bare Co(0001), reaction Hf(NMe2)4 → Hf(NMe2)3* + NMe2* (Hf(NMe2)4 = tetrakis(dimethylamido)hafnium) at a full inhibitor layer of butanal (bound by butanal → C4H7O* + ½ H2; 6.1 per nm²), less one molecule per cell,, 1.47 nm² cell, gas at 10 Pa by transition-state theory on rev-vdW-DF2//r2SCAN+rVV10 (remark: not checked against measurements; a structure isn't fully relaxed; from a constrained structure, not a true saddle; the reference layer relaxed to a lower form; with estimated vibrations) → log10(k/s⁻¹) from the adsorbed state at 250 °C -28.6
amorphous SiO2 surface with an OH density of 4.1 nm⁻², RuO4 adsorbed on a full inhibitor layer of (dimethylamino)dimethyl(octyl)silane (bound by SiMe2(nOct)(NMe2) + H* → SiC10H23* + C2H7N; 2.8 per nm²), 1.45 nm² supercell, gas pressure 10 Pa by transition-state theory on rev-vdW-DF2//r2SCAN+rVV10 (remark: not checked against measurements; one patch of a glass that a learned potential made; the slab has a lower form; with estimated vibrations) → log10(equilibrium coverage) of the molecularly adsorbed species at 250 °C, as a fraction of sites and with reactions neglected -7.6
hydroxylated (-111) surface of monoclinic HfO2 with terminal and bridging OH coverages of 2.3 and 2.3 nm⁻², respectively, MoO2Cl2 adsorbed on a full inhibitor layer of butanethiol (bound by BuSH + OH* → C4H9S* + H2O; 3.8 per nm²), 1.31 nm² supercell, gas pressure 10 Pa by transition-state theory on rev-vdW-DF2//r2SCAN+rVV10 (remark: not checked against measurements; with estimated vibrations) → log10(equilibrium coverage) of the molecularly adsorbed species at 400 °C, as a fraction of sites and with reactions neglected -7.3
Mo(110) with a (2×1) overlayer of 0.5 ML O in threefold hollow sites, reaction Ru(EtCp)2 → C14H17Ru* + H* (by C-H scission, with the H going to the surface's O; Ru(EtCp)2 = bis(ethylcyclopentadienyl)ruthenium), 1.12 nm² periodic slab model by r2SCAN+rVV10 (remark: crowded by its periodic images) → Bader charge of the reacting Mo atom at the transition state 0.35 e, Bader charge of the reacting O atom at the transition state -1.12 e, Bader charge of the reacting C atom at the transition state -0.37 e, Bader charge of the reacting H atom at the transition state 0.13 e
Ge(100) (2×1) reconstructed surface with every dimer atom capped by one H, reaction MoO2Cl2 → MoO2Cl* + Cl*, 1.28 nm² periodic slab model by optB88-vdW//r2SCAN+rVV10 (remark: r2SCAN+rVV10 missed its lab check on barriers; a lower path may exist) → activation energy from the adsorbed state 1.55 eV, transition-state energy relative to the separated reactants 1.02 eV
hydroxylated rutile SnO2(110), with 4.7 terminal OH and 4.7 bridging OH per nm², MoCl5 adsorbed on a full inhibitor layer of (dimethylamino)trimethylsilane (bound by SiMe3(NMe2) + H* → SiC3H9* + C2H7N; 2.3 per nm²), 1.29 nm² cell, gas at 10 Pa by transition-state theory on r2SCAN+rVV10 (remark: not checked against measurements; sensitive to the slab's thickness; with estimated vibrations) → log10(equilibrium coverage) of the molecularly adsorbed species at 400 °C, as a fraction of sites and with reactions neglected -10.6
model native oxide of Mo: a-MoO3, 4.1 OH nm⁻², reaction O-H* + Ru(cymene)(chd) → O-Ru(cymene)(chd·H)* (Ru(cymene)(chd) = (1,3-cyclohexadiene)(p-cymene)ruthenium), 1.46 nm² periodic slab model by rev-vdW-DF2//r2SCAN+rVV10 (remark: r2SCAN+rVV10 missed its lab check on barriers; a lower path may exist; from a constrained structure, not a true saddle; one patch of a glass that a learned potential made) → activation energy from the adsorbed state 1.16 eV, transition-state energy relative to the separated reactants -0.44 eV
clean TiN(100), reaction C2H5* + H2 → C2H6 + H* at a full inhibitor layer of iodoethane (bound by EtI → C2H5* + I*; 1.7 per nm²), 1.78 nm² periodic slab model by RPBE//r2SCAN+rVV10 (remark: r2SCAN+rVV10 missed its lab check on layers' densities and losses) → activation energy from the adsorbed state 0.71 eV, transition-state energy relative to the separated reactants 0.79 eV, reaction energy before product desorption, relative to the separated reactants -0.26 eV, ΔEr for non-interacting reactants going to non-interacting products -0.59 eV, ΔE_des (gaseous product) -0.33 eV
pristine Ru(0001), reaction Ru(acac)2(CO)2 → Ru(acac)2(CO)* + CO* (Ru(acac)2(CO)2 = bis(acetylacetonato)dicarbonylruthenium) at a full inhibitor layer of butanethiol (bound by BuSH → C4H9S* + ½ H2; 5.7 per nm²), less one molecule per cell,, 1.57 nm² supercell, gas pressure 10 Pa by transition-state theory on rev-vdW-DF2//r2SCAN+rVV10 (remark: not checked against measurements; a higher saddle may lie on the way; a product has no bond to the surface, and might desorb; from a constrained structure, not a true saddle; other bonds change too; the inhibitors move aside, over an unknown barrier; the product can fall back, so it assumes a further step that takes 1 s; with estimated vibrations) → log10 of the net rate per site in s⁻¹ at 150 °C, for this reaction in the absence of competing ones -38.9, log10 of the net rate per site in s⁻¹ at 250 °C, for this reaction in the absence of competing ones -34.5, log10 of the net rate per site in s⁻¹ at 350 °C, for this reaction in the absence of competing ones -31.5
pristine Rh(111), inhibitor layer of butanethiol (bound by BuSH → C4H9S* + ½ H2), 0.99 nm² periodic slab model by rev-vdW-DF2//r2SCAN+rVV10 (remark: r2SCAN+rVV10 missed its lab check on layers' densities and losses; its electronic state is in doubt) → reaction energy per added molecule from 0 to 1 per nm² -2.20 eV
clean CoSi2(111) surface with Si-Co-Si trilayer termination, reaction MoO2Cl2 → MoO2Cl* + Cl* at a full inhibitor layer of (dimethylamino)trimethylsilane (bound by SiMe3(NMe2) → SiC5H14N* + H*; 2.7 per nm²), 1.10 nm² periodic slab model by r2SCAN+rVV10 (remark: the inhibitors move aside, over an unknown barrier) → Bader charge of the reacting Mo atom at the transition state 1.68 e, Bader charge of the reacting Cl atom at the transition state -0.67 e
amorphous Al2O3 surface with an OH density of 7.2 nm⁻², reaction [C8H17O3P]H* + MoO2Cl2 → [C8H17O3P]MoO2Cl* + HCl at a full inhibitor layer of octylphosphonic acid (bound by OctPO3H2 → OctPO3H2*; 4.5 per nm²), 1.11 nm² periodic slab model by ωB97M-V//r2SCAN+rVV10 (remark: not checked against measurements; from a constrained structure, not a true saddle; one patch of a glass that a learned potential made; the constraint may raise the top; the products lie above the transition state; the reference layer relaxed to a lower form; the slab has a lower form) → transition-state energy relative to the separated reactants 0.62 eV